{"formula": "W₃MoO₁₂", "sg": "No. 47", "case": "+1.6% biaxial strain parallel to (010), zero out-of-plane strain", "xc": "PBEsol", "remark": "doubtful: the gap is so narrow that the bands may be inverted", "conduction-band effective mass [m₀]": 0.22}
{"formula": "GaBN₂", "sg": "No. 115", "xc": "r2SCAN", "conduction-band effective mass [m₀]": 0.46}
{"formula": "Sr₄PBiSe", "sg": "No. 107", "xc": "vdW-DF-cx", "remark": "doubtful: the gap is so narrow that the bands may be inverted", "conduction-band effective mass [m₀]": 0.06}
{"formula": "CoBiS₃", "sg": "No. 12", "xc": "LAK", "conduction-band effective mass [m₀]": 0.29}
{"formula": "In₂CN₂O₂", "sg": "No. 164", "xc": "PBEsol+SOC", "conduction-band effective mass [m₀]": 0.41}
{"formula": "Mg₃Ga₂O₆", "sg": "No. 160", "case": "at the lattice parameters of Mg₃In₂O₆", "xc": "HSE06", "conduction-band effective mass [m₀]": 0.29}
{"formula": "Ga2Te3", "sg": "I41md", "case": "on the lattice of Al2Te3", "xc": "r2SCAN", "conduction-band effective mass [m₀]": 0.38, "expt.": "unstrained Ga2Te3 (α, cubic, F-43m): electron mass 0.39 m_e"}
{"formula": "Al₃Ga₃S₆TeSe₂", "sg": "No. 8", "xc": "TASK", "conduction-band effective mass [m₀]": 0.44}
{"formula": "ScAg₂GaS₄", "sg": "No. 1", "xc": "r2SCAN", "conduction-band effective mass [m₀]": 0.38}
{"formula": "ScPS4", "sg": "P-1", "xc": "GLLB-SC", "conduction-band effective mass [m₀]": 0.95}
{"formula": "LiCd2GaTe4", "sg": "I-4", "xc": "MGGAC", "remark": "doubtful", "conduction-band effective mass [m₀]": 0.29}
{"formula": "B7N4P3", "sg": "I-4m2", "case": "+3% uniaxial strain along [100], other dimensions held", "xc": "GFN1-xTB (tight binding)", "conduction-band effective mass [m₀]": 1.89}
{"formula": "carbon dioxide-III", "sg": "No. 64", "xc": "r2SCAN+D3(BJ)", "conduction-band effective mass [m₀]": 0.71}
{"formula": "zirconium trisulphide", "sg": "No. 63", "xc": "LDA", "conduction-band effective mass [m₀]": 0.69}
{"formula": "Li₂CdSiSe₂Te₂", "sg": "No. 42", "xc": "WC", "remark": "doubtful", "conduction-band effective mass [m₀]": 0.24}
{"formula": "Y4S3O4", "sg": "Amm2", "case": "at 4.5 GPa", "xc": "PBEsol", "conduction-band effective mass [m₀]": 0.33}